Calculated properties

hybrid DFT (HSE06) predicts that an indium–lutetium defect pair (InHf–LuHf) in m-HfO2 (charge -1, spin 1/2, about C1 symmetry, nucleus: O with 2 Hf at 2.01 to 2.13 Å and 1 In at 2.11 Å, 2.85 Å from the atom with the most spin) (remark: this charge is never the stable one) has a principal component of A(¹⁷O) with the smallest absolute value of -0.68 MHz, a ¹⁷O principal hyperfine coupling constant (middle by magnitude) of -0.92 MHz, an oxygen-17 hyperfine interaction tensor eigenvalue farthest from zero of -17.4 MHz and a core spin-polarisation contribution to A_iso(¹⁷O) of 4.43 MHz.
hybrid DFT (HSE06) gives an aluminum–carbon defect pair (AlZr–CO) in monoclinic ZrO2 (P2_1/c) (charge +2, spin 1/2, on the O site with 3 Zr at a mean 2.09 Å, about C1 symmetry, nucleus: O with 1 Al at 1.88 Å and 3 Zr at 2.19 to 2.30 Å, 2.72 Å from the atom with the most spin) a principal component of A(¹⁷O) with the smallest absolute value of -5.82 MHz, a ¹⁷O principal hyperfine coupling constant (middle by magnitude) of -5.88 MHz, an oxygen-17 hyperfine interaction tensor eigenvalue farthest from zero of -12.5 MHz and a core spin-polarisation contribution to A_iso(¹⁷O) of 1.51 MHz.
hybrid DFT (HSE06) predicts that Si on Hf's site next to W on Hf's site in HfZrO4 (Pc) (polar orthorhombic phase, Hf and Zr in alternate (001) planes, charge +1, spin 1/2, about C1 symmetry, nucleus: O with 1 W at 1.97 Å, 1 Hf at 2.18 Å and 1 Zr at 2.22 Å, 1.97 Å from the atom with the most spin) has a principal component of A(¹⁷O) with the smallest absolute value of 7.40 MHz, a ¹⁷O principal hyperfine coupling constant (middle by magnitude) of 9.58 MHz, an oxygen-17 hyperfine interaction tensor eigenvalue farthest from zero of -16.2 MHz and a core spin-polarisation contribution to A_iso(¹⁷O) of 4.40 MHz.